Computed values

Q: What does r2SCAN+SOC give for the Pt<sub>4</sub>Pd<sub>4</sub>Bi(110) surface (I4/mmm) (12.0 Å thick film)?
A: The average DOS within approximately ±0.2 eV of the Fermi level is 1.020 states/eV per atom.

Q: What does DFT-r2SCAN give for Sc<sub>3</sub>Pd<sub>2</sub>In<sub>3</sub> (P-62m)?
A: The average DOS within approximately ±0.2 eV of the Fermi level is 0.562 states/eV per atom.

Task: estimate the DFT-HSE06 result for the Mn<sub>2</sub>FePtNi<sub>2</sub>(110) surface (P4mm) (5.8 Å thick film) (remark: doubtful: the run may have ended in a false, metastable or unconverged electronic or spin state).
Answer: average DOS within approximately ±0.2 eV of the Fermi level 0.261 states/eV per atom, DOS spin polarization near E<sub>F</sub> -8.89 % and maximum atom-resolved spin moment 4.435 μ_B

Task: estimate the DFT-PBEsol result for the IrB<sub>2</sub>(100) surface (Pmmn) (4.7 Å thick film).
Answer: average DOS within approximately ±0.2 eV of the Fermi level 0.364 states/eV per atom

Q: What does DFT-r2SCAN give for the Nb<sub>4</sub>Ni(010) surface (Fmmm) (8.6 Å thick film)?
A: The average DOS within approximately ±0.2 eV of the Fermi level is 1.059 states/eV per atom.

Q: What does vdW-DF3-opt2 give for the MgY<sub>2</sub>Ga<sub>2</sub>(100) surface (P4/mbm) (3.7 Å thick film)?
A: The average DOS within approximately ±0.2 eV of the Fermi level is 1.236 states/eV per atom.

Q: What does DFT-HSE06 give for the Ta<sub>6</sub>VFe(100) surface (I4/mmm) (4.5 Å thick film)?
A: The average DOS within approximately ±0.2 eV of the Fermi level is 1.060 states/eV per atom.

Q: What does r2SCAN+rVV10 give for the LaNiCu<sub>2</sub>(001) surface (P-1) (6.0 Å thick film)?
A: The average DOS within approximately ±0.2 eV of the Fermi level is 0.811 states/eV per atom.

Task: estimate the DFT-HSE06 result for a (10-10)-oriented slab of LuAgSn (thickness t ≈ 8 Å).
Answer: average DOS within approximately ±0.2 eV of the Fermi level 0.435 states/eV per atom

Task: estimate the BEEF-vdW result for a (10-10)-oriented slab of ScZr<sub>2</sub>Zn<sub>6</sub> (~13 Å slab cut parallel to the {11-20} planes of the hexagonal parent structure).
Answer: average DOS within approximately ±0.2 eV of the Fermi level 0.995 states/eV per atom

Q: What does DFT-HSE06 give for the BaPt<sub>2</sub>Zn<sub>2</sub>(100) surface (I4/mmm) (8.6 Å thick film)?
A: The average DOS within approximately ±0.2 eV of the Fermi level is 0.349 states/eV per atom.

Q: What does DFT-PBEsol give for the CrPd<sub>5</sub>Au<sub>6</sub>(001) surface (Immm) (17.9 Å thick film) (remark: not the ground state)?
A: The average DOS within approximately ±0.2 eV of the Fermi level is 0.757 states/eV per atom, the DOS spin polarization near E<sub>F</sub> is 38.40 % and the maximum atom-resolved spin moment is 3.423 μ_B.

Task: estimate the SOGGA result for La<sub>4</sub>Ga<sub>2</sub>Al (R-3m).
Answer: average DOS within approximately ±0.2 eV of the Fermi level 1.067 states/eV per atom

Q: What does DFT-r2SCAN give for the ordered Zr<sub>0.8</sub>Ti<sub>0.2</sub>N(110) surface (I4/m) (5.0 Å thick film)?
A: The average DOS within approximately ±0.2 eV of the Fermi level is 0.430 states/eV per atom.

Q: What does DFT-PBEsol give for the Sc<sub>2</sub>SbTe(11-20) surface (R-3m) (4.1 Å thick film)?
A: The average DOS within approximately ±0.2 eV of the Fermi level is 0.833 states/eV per atom.

Q: What does DFT-HSE06 give for the LaYAgCu(110) surface (P4mm) (5.0 Å thick film)?
A: The average DOS within approximately ±0.2 eV of the Fermi level is 0.915 states/eV per atom.